Simulation summary

Task: estimate the r²SCAN result for MgTa in P4/mmm.
Answer: density 9.05 g/cm³, energy above competing phases 372 meV/atom, cohesive energy 4.47 eV/atom and states at Fermi level 0.92 per eV per atom

Q: What does r²SCAN give for NiPd2Cu2Au in P4/mmm?
A: The net magnetic moment is 0.2 μB per atom.

Task: estimate the r²SCAN result for GeRuSiO6 in P21.
Answer: theoretical least direct gap 0.29 eV

Task: estimate the r2SCAN+U result for BaCuFeF6 in P2_1/c.
Answer: formation energy -2.9 eV per atom

Q: What does r²SCAN give for Ir2SiO6 in P2_1?
A: The volume is 11 Å³ per atom.

Q: What does r²SCAN give for SrMo2O5 in C2/m?
A: The net magnetic moment is 0.0 μB per atom.

Q: What does r²SCAN give for Ga2SiO5 in Pnnm?
A: The formation energy is -2.4 eV per atom.

Task: estimate the r²SCAN result for CaBi2TeSe3 in C2/m.
Answer: density 6.17 g/cm³, energy above competing phases 42 meV/atom and cohesive energy 3.25 eV/atom

Task: estimate the r2SCAN+rVV10 result for GaNbSbO5 in P2_1/c.
Answer: density 5.88 g/cm³, energy above competing phases 67 meV/atom, cohesive energy 5.57 eV/atom and states at Fermi level 0.00 per eV per atom

Q: What does r²SCAN give for HfCo3B2 in R-3m?
A: The bulk modulus is 272 GPa.

Task: estimate the r²SCAN result for Mn3Ag in Cmcm.
Answer: volume 16 Å³ per atom

Q: What does r²SCAN give for Sr5GeP2 in C2?
A: The net magnetic moment is 0.0 μB per atom.

Q: What does r2SCAN+U give for neodymium chromite in Pnma?
A: The shear modulus is 100 GPa and the Young's modulus is 255 GPa.

Task: estimate the HSE result for Cu2ZnO4 in P2/c.
Answer: theoretical least direct gap 2.19 eV

Q: What does r²SCAN give for a (0001)-oriented surface of antimony tetroxide in P-6m2?
A: The ionization potential is 6.2 eV.

Q: What does r²SCAN give for MgHfMn2 in I4/mmm?
A: The volume is 18 Å³ per atom.